Simulation summary

reaction MoH2Cp2* → MoHCp2* + H* on Si-terminated tetragonal MoSi2(112) precovered with 3.0 (Cp) per nm², simulation cell of 1.65 nm² in the surface plane by RPBE//rev-vdW-DF2 (remark: the search may have missed a lower arrangement of the layer; the reactant is unbound in this method, so this means little) => activation barrier from the adsorbed reactant 0.91 eV
dissociation of adsorbed SiH3OCH3 into adsorbed SiH2OCH3 and adsorbed H on the Si-terminated (021) surface of ZrSi2 (c < a < b setting) by rev-vdW-DF2 (remark: this method missed its lab check) => activation barrier from the adsorbed reactant 0.27 eV, energy of the transition state relative to the gas-phase reactant -0.63 eV
decomposition of adsorbed Ir(CH2CHCH2)(CO)2 to adsorbed Ir(CH2CHCH2)(CO) and adsorbed CO on the Ir(100) surface by rev-vdW-DF2 (remark: this method missed its lab check) => activation barrier from the adsorbed reactant 0.07 eV
the reaction Al(dmap)(CH3)* → Al(dmap)* + CH3* on Al-terminated Ni2Al3(10-11), dmap: 1-dimethylamino-2-propoxide by RPBE//rev-vdW-DF2 => activation barrier from the adsorbed reactant 0.88 eV
decomposition of TiF3* into TiF2* and F* over Si/Ti-terminated TiSi2(131) in the C54 phase (lattice constants ordered a < b < c) by r2SCAN+rVV10//rev-vdW-DF2 (remark: the same calculation in rev-vdW-DF2 missed its lab check) => activation barrier from the adsorbed reactant 1.16 eV
reaction Ru(tmm)(CO)3* → Ru(tmm)(CO)2* + CO* on Al-terminated RuAl(100) precovered with 3.1 CH3CH(CH2)CH3 per nm², 1.61 nm² cell, tmm: trimethylenemethane by RPBE//rev-vdW-DF2 (remark: the reactant is unbound in this method, so this means little) => activation barrier from the adsorbed reactant 0.83 eV
(CH3)3CN ligand loss, Mo((CH3)3CN)2(N(CH3)2)2(ads) → Mo((CH3)3CN)(N(CH3)2)2(ads) + (CH3)3CN(ads), on Mo(110) with 11.4 Si atoms/nm² preadsorbed, simulation cell of 1.75 nm² in the surface plane by rev-vdW-DF2 (remark: this method missed its lab check on clean surfaces' barriers; the surface itself rearranges) => activation barrier from the adsorbed reactant 0.87 eV, energy of the transition state relative to the gas-phase reactant -1.71 eV, energy of the transition state less that on the clean surface, both relative to the gas 2.50 eV
reaction H2* → 2 H* on Co/Si-terminated CoSi(100) precovered with 13.7 Si per nm², simulation cell of 1.17 nm² in the surface plane by RPBE//rev-vdW-DF2 => activation barrier from the adsorbed reactant 0.73 eV, reverse activation barrier from the separately adsorbed products 1.70 eV, energy of the transition state relative to the gas-phase reactant 0.75 eV
WOF4* dissociation to WOF3* + F* on the (112) face of Si-terminated tetragonal WSi2 carrying 3.2 N(CH3)2 per nm², simulation cell of 1.24 nm² in the surface plane by r2SCAN+rVV10//rev-vdW-DF2 (remark: the same calculation in rev-vdW-DF2 missed its lab check on clean surfaces' barriers; DFT didn't follow the whole path) => activation barrier from the adsorbed reactant 0.65 eV
the reaction Ru(acac)3* → Ru(acac)2* + acac* on Ru(10-15) precovered with 5.9 O per nm², 1.69 nm² cell, acac: acetylacetonate by optB88-vdW//rev-vdW-DF2 (remark: the same calculation in rev-vdW-DF2 missed its lab check on clean surfaces' barriers; the layer rearranges into a higher form than its reference, and a lower one may exist; the search may have missed a lower arrangement of the layer) => activation barrier from the adsorbed reactant 0.68 eV, energy of the transition state relative to the gas-phase reactant -2.77 eV
the reaction HfNBr* → HfBr* + N* on Hf/N-terminated HfN(100) by r2SCAN+rVV10//rev-vdW-DF2 (remark: the same calculation in rev-vdW-DF2 missed its lab check) => activation barrier from the adsorbed reactant 3.37 eV
Cl-transfer step from adsorbed Al(CH3)Cl to the Rh(100) surface, Al(CH3)Cl* → Al(CH3)* + Cl* by r2SCAN+rVV10//rev-vdW-DF2 (remark: the same calculation in rev-vdW-DF2 missed its lab check; the path may rise further; only an estimate, as no saddle converged) => activation barrier from the adsorbed reactant 0.36 eV
reaction AlH2(N(CH3)3)* → AlH2* + N(CH3)3* on Al/Cu-terminated θ-CuAl2(101) by rev-vdW-DF2 (remark: this method missed its lab check) => activation barrier from the adsorbed reactant 0.73 eV
the reaction CCHCHCHC* → CCHCHCC* + H* on Si-terminated Mo5Si3(110) by optB88-vdW//rev-vdW-DF2 (remark: the same calculation in rev-vdW-DF2 missed its lab check; the barrier may be too low, as DFT didn't follow the whole path; a much lower path may exist) => activation barrier from the adsorbed reactant 1.49 eV
reaction Ta(CH3NCH2)(N(CH3)2)4* → Ta(N(CH3)2)4* + CH3NCH2* on N-terminated ε-TaN(10-11) by r2SCAN+rVV10//rev-vdW-DF2 (remark: the same calculation in rev-vdW-DF2 missed its lab check) => activation barrier from the adsorbed reactant 0.27 eV
the reaction SiHCl3* → SiHCl2* + Cl* on Ru/Si-terminated CsCl-type RuSi(110) precovered with 3.1 PF3 per nm², 0.97 nm² cell by rev-vdW-DF2 (remark: this method missed its lab check on clean surfaces' barriers; the path may rise further; only an estimate, as no saddle converged) => activation barrier from the adsorbed reactant 0.46 eV, reverse activation barrier from the separately adsorbed products 1.14 eV, energy of the transition state relative to the gas-phase reactant 0.02 eV
Co(CO)2(NO)* dissociation into Co(CO)2* and NO* on the Co/Si-terminated CoSi2(110) surface by RPBE//rev-vdW-DF2 => activation barrier from the adsorbed reactant 0.18 eV
dissociation of adsorbed Si2H6 into 2 SiH3* on Ni/Si-terminated NiSi(111) precovered with 1.7 CH2CHCH2 nm⁻², simulation cell of 1.16 nm² in the surface plane by RPBE//rev-vdW-DF2 (remark: an adsorbed state may be short-lived; it may split as it lands; the saddle has no imaginary mode on a rigid slab; the surface itself rearranges; an earlier saddle may be higher; the reactant is unbound in this method, so this means little) => activation barrier from the adsorbed reactant 0.41 eV
the reaction NO* → N* + O* on Si-terminated HfSi(210) (axes b < c < a) by RPBE//rev-vdW-DF2 => activation barrier from the adsorbed reactant 0.48 eV
the reaction CH3OH* → CH2OH* + H* on Sc/Si-terminated ScSi(010) (axes c < a < b) by optB88-vdW//rev-vdW-DF2 (remark: the same calculation in rev-vdW-DF2 missed its lab check) => activation barrier from the adsorbed reactant 1.18 eV, energy of the transition state relative to the gas-phase reactant 0.18 eV
F-transfer step from adsorbed Al(CH3)F2 to the Pt(111) surface, Al(CH3)F2* → Al(CH3)F* + F* by RPBE//rev-vdW-DF2 (remark: a bond is so stretched that an adsorbate may be little more than its pieces; the top lies below the separated reactants or products) => activation barrier from the adsorbed reactant 1.47 eV
H elimination from adsorbed CH4 to adsorbed CH3 on Si-terminated NiSi2(111) already carrying 5.2 CH3/nm², simulation cell of 1.15 nm² in the surface plane by RPBE//rev-vdW-DF2 => activation barrier from the adsorbed reactant 2.14 eV, reverse activation barrier from the separately adsorbed products 1.79 eV, energy of the transition state relative to the gas-phase reactant 2.18 eV, energy of the transition state less that on the clean surface, both relative to the gas 0.27 eV
loss of one Cl atom from adsorbed SiClF3 to the Si/Ti-terminated Ti5Si3(0001) surface, leaving SiF3* and Cl* by optB88-vdW//rev-vdW-DF2 (remark: the same calculation in rev-vdW-DF2 missed its lab check; the program warned about an electronic state) => activation barrier from the adsorbed reactant 0.42 eV, energy of the transition state relative to the gas-phase reactant -1.44 eV
reaction ScCp2Cl* → ScCp2* + Cl* on Al/Sc-terminated Al3Sc(111) precovered with 3.4 CH3CH(CH2)CH3 per nm², simulation cell of 2.03 nm² in the surface plane by optB88-vdW//rev-vdW-DF2 (remark: the same calculation in rev-vdW-DF2 missed its lab check on clean surfaces' barriers; the barrier may be too high, as the path starts above the reactants' lowest state) => activation barrier from the adsorbed reactant 1.49 eV, energy of the transition state relative to the gas-phase reactant 0.71 eV
surface step SiH2I2* → SiH2I* + I* on the Ni termination of δ-Ni2Si(100) (cell axes b < a < c) covered beforehand with 2.9 CH2CHCH2 per nm², simulation cell of 1.05 nm² in the surface plane by RPBE//rev-vdW-DF2 (remark: the layer rearranges into a higher form than its reference, and a lower one may exist; it may split as it lands; the barrier may be too high, as the path starts above the reactants' lowest state; the saddle has no imaginary mode on a rigid slab; the barrier may be too low, as DFT didn't follow the whole path) => activation barrier from the adsorbed reactant 1.27 eV
the reaction RhF6* → RhF5* + F* on Si-terminated MnP-type RhSi(011) (axes b < a < c) precovered with 20.2 Rh per nm², 1.58 nm² cell by RPBE//rev-vdW-DF2 (remark: an adsorbed state may be short-lived) => activation barrier from the adsorbed reactant 0.36 eV
surface reaction C2H5* → C2H4* + H* on aluminum-terminated D023-ZrAl3(110) by rev-vdW-DF2 (remark: this method missed its lab check) => activation barrier from the adsorbed reactant 1.21 eV